First-principles data

formula  symmetry  method  result
NaMnNpBr6  P-31c  r²SCAN+U  electrons per atom (filled shells, Mn 3d) 5.2; band centre from the valence band top (filled shells, Mn 3d) -3.83 eV; electrons per atom (filled shells, Np 6d) 1.7; electrons per atom (filled shells, Np 5f) 4.2; band centre from the valence band top (filled shells, Np 5f) -0.30 eV; electrons per atom (filled shells, Br 4p) 5.5
Y2Pd8As  P4/mmm  r²SCAN  electrons per atom (filled shells, As 4p) 3.4; band centre from the Fermi level (filled shells, As 4p) -4.99 eV
ordered NiIn0.5Ga0.5  P4/mmm  r²SCAN  electrons per atom (filled shells, Ni 3d) 9.0; band centre from the Fermi level (filled shells, Ni 3d) -1.93 eV; electrons per atom (filled shells, In 5s) 1.0; band centre from the Fermi level (filled shells, In 5s) -6.89 eV; electrons per atom (filled shells, In 5p) 2.3; band centre from the Fermi level (filled shells, In 5p) -4.33 eV
Sc5MgSb6  C2/m  r²SCAN+rVV10  electrons per atom (filled shells, Sc 3d) 1.8; band centre from the Fermi level (filled shells, Sc 3d) -1.81 eV; electrons per atom (filled shells, Sb 5s) 1.6; band centre from the Fermi level (filled shells, Sb 5s) -8.92 eV; electrons per atom (filled shells, Sb 5p) 4.1; band centre from the Fermi level (filled shells, Sb 5p) -2.06 eV